Simulation summary

bare GaN(101̄0), reaction NH3(g) → NH2* + H* (dissociative adsorption; NH2 goes to the Ga atom and H to the N atom) at two top atoms that face each other across a trough (bare Ga and bare N), surface supercell of 1.32 nm²; transition-state theory on HSE06-D3(BJ)//r2SCAN+rVV10 (remark: r2SCAN+rVV10 missed its lab check on barriers); log10 of the rate coefficient in s⁻¹ for crossing the barrier out of the adsorbed state at 700 °C 12.4; log10 of the rate coefficient in s⁻¹ for crossing the barrier out of the adsorbed state at 900 °C 12.5; log10 of the rate coefficient in s⁻¹ for crossing the barrier out of the adsorbed state at 1100 °C 12.6
β-Si₃N₄(0001) surface with 6.0 NH₂ groups and 6.0 NH groups per nm², etch step (*N)2(*NH)SiH + HF(g) → (*N)2SiHF···*NH2 (HF adding across the Si-N back bond (to *NH)), in-plane cell area of 1.50 nm²; transition-state theory on HSE06-D3(BJ)//r2SCAN+rVV10 (remark: r2SCAN+rVV10 missed its lab check on barriers; a higher saddle may lie on the way); common logarithm of the rate coefficient in s⁻¹ for crossing the barrier from the adsorbed state at 25 °C -9.3; common logarithm of the rate coefficient in s⁻¹ for crossing the barrier from the adsorbed state at 600 °C 5.2
Ge(100)-(2×1), with one H on each dimer atom, reaction Ge-H* + SiH2Cl2 → Ge-SiH2Cl* + HCl (ligand exchange on a hydrogen-ended surface), 1.28 nm² cell; transition-state theory on ωB97M-V//r2SCAN+rVV10 with a CCSD(T) cluster correction (remark: not checked against measurements); log10 of the rate coefficient in s⁻¹ for crossing the barrier out of the adsorbed state at 300 °C -3.9; log10 of the rate coefficient in s⁻¹ for crossing the barrier out of the adsorbed state at 400 °C -1.4
bare 4H polytype SiC(112̄0), etch step CF3I(g) → CF2 (near the surface, with no covalent bond to it) + F (on 1 Si) + I (on 1 C and 1 Si) (CF3I breaking its C-I bond), cell area 1.07 nm²; transition-state theory on rev-vdW-DF2//r2SCAN+rVV10 (remark: not checked against measurements); log10 of the unimolecular rate constant in s⁻¹ at 25 °C, adsorbed state to transition state 7.7; log10 of the unimolecular rate constant in s⁻¹ at 250 °C, adsorbed state to transition state 9.6; log10 of the unimolecular rate constant in s⁻¹ at 600 °C, adsorbed state to transition state 10.7
2×1-reconstructed Si(001) with all other surface sites terminated by Cl, reaction Si2Cl6(g) → Si2Cl5* + Cl* (dissociative adsorption) at the two atoms of one dimer (bare Si and bare Si), simulation cell of area 2.36 nm²; transition-state theory on r2SCAN+rVV10 (remark: this method missed its lab check on barriers); common logarithm of the rate coefficient in s⁻¹ for reaction from the adsorbed state at T = 800 °C 9.7; common logarithm of the rate coefficient in s⁻¹ for reaction from the adsorbed state at T = 1000 °C 10.1
α-cristobalite SiO₂(101) surface with 4.9 single silanol groups/nm², reaction Zr-O-H* + Zr(NMe2)4 → Zr-O-Zr(NMe2)3* + HNMe2 (next cycle's ligand exchange; following O-H* + ZrCl4 → O-ZrCl3* + HCl and then O-ZrCl3* + H2O → O-ZrCl2(OH)* + HCl and then O-ZrCl2(OH)* + H2O → O-ZrCl(OH)2* + HCl and then O-ZrCl(OH)2* + H2O → O-Zr(OH)3* + HCl; the grafted Zr is bonded to one O and one OH of the surface), simulation cell of area 1.63 nm²; transition-state theory on HSE06-D3(BJ)//r2SCAN+rVV10 (remark: r2SCAN+rVV10 missed its lab check on barriers; the products lie above the transition state); common logarithm of the rate coefficient in s⁻¹ for reaction from the adsorbed state at T = 100 °C 10.8; common logarithm of the rate coefficient in s⁻¹ for reaction from the adsorbed state at T = 200 °C 11.0; common logarithm of the rate coefficient in s⁻¹ for reaction from the adsorbed state at T = 300 °C 11.2; common logarithm of the rate coefficient in s⁻¹ for reaction from the adsorbed state at T = 400 °C 11.3
β-ZrF₄(100) plus one ZrF₄ formula unit, ligand transfer F* + NbCl5 → Cl* + NbFCl4, which hands Cl to the added Zr atom (originally bonded to 6 F), cell area 1.54 nm²; transition-state theory on r2SCAN+rVV10 (remark: this method missed its lab check on barriers; a higher saddle may lie on the way; a lower path may exist; the products lie above the transition state); log10 of the unimolecular rate constant in s⁻¹ at 150 °C, adsorbed state to transition state 7.7; log10 of the unimolecular rate constant in s⁻¹ at 250 °C, adsorbed state to transition state 8.7; log10 of the unimolecular rate constant in s⁻¹ at 350 °C, adsorbed state to transition state 9.3
otherwise clean Si(001)-2×1 with a top layer of Ge, reaction SnH2* → SnH* + H* (decomposition of an adsorbed fragment; the group's H moves to a surface Ge atom that is bonded to its site) bridging neighbouring atoms of two dimers in one row (Ge and Ge), simulation cell of area 2.36 nm²; transition-state theory on RPBE//r2SCAN+rVV10 (remark: r2SCAN+rVV10 missed its lab check on barriers; the reference surface relaxed to a lower form); log₁₀(k/s⁻¹) for barrier crossing at 400 °C 9.0; log₁₀(k/s⁻¹) for barrier crossing at 600 °C 9.8; log₁₀(k/s⁻¹) for barrier crossing at 800 °C 10.4; log₁₀(k/s⁻¹) for barrier crossing at 1000 °C 10.7
uncovered (101̄0) face of ZnO in the wurtzite structure, reaction AlMe2* → AlMe* + Me* (further dissociation; following AlMe3 → AlMe2* + Me*; the grafted Al is bonded to two O and one Zn of the surface), surface supercell of 1.34 nm²; transition-state theory on rev-vdW-DF2//r2SCAN+rVV10 (remark: not checked against measurements); log10 of the rate constant in s⁻¹ at 100 °C 9.2; log10 of the rate constant in s⁻¹ at 200 °C 10.2; log10 of the rate constant in s⁻¹ at 300 °C 10.9; log10 of the rate constant in s⁻¹ at 400 °C 11.4
bare Co(0001), reaction H2O → OH* + H* (dissociative adsorption), 0.84 nm² cell; transition-state theory on r2SCAN+rVV10 (remark: this method missed its lab check on barriers); log10 of the rate coefficient in s⁻¹ for crossing the barrier out of the adsorbed state at 300 °C 7.5; log10 of the rate coefficient in s⁻¹ for crossing the barrier out of the adsorbed state at 400 °C 8.3
TiN(111), with a full layer of NH in the places of the next N, reaction N-H* + SiCl4 → N-SiCl3* + HCl (first ligand exchange), 0.93 nm² cell; transition-state theory on r2SCAN+rVV10 (remark: this method missed its lab check on barriers; a higher saddle may lie on the way); log10 of the rate coefficient in s⁻¹ for crossing the barrier out of the adsorbed state at 300 °C 2.2; log10 of the rate coefficient in s⁻¹ for crossing the barrier out of the adsorbed state at 400 °C 3.6
monoclinic ZrO₂(1̄11) with a bridging hydroxyl coverage of 4.5 OH/nm², reaction O-H* + ZrBr4 → O-ZrBr3* + HBr (first ligand exchange), surface supercell of 1.33 nm²; transition-state theory on rev-vdW-DF2//r2SCAN+rVV10 (remark: r2SCAN+rVV10 missed its lab check on barriers; the products lie above the transition state); log10 of the rate coefficient in s⁻¹ for crossing the barrier out of the adsorbed state at 100 °C 3.1; log10 of the rate coefficient in s⁻¹ for crossing the barrier out of the adsorbed state at 200 °C 5.0; log10 of the rate coefficient in s⁻¹ for crossing the barrier out of the adsorbed state at 300 °C 6.2; log10 of the rate coefficient in s⁻¹ for crossing the barrier out of the adsorbed state at 400 °C 7.1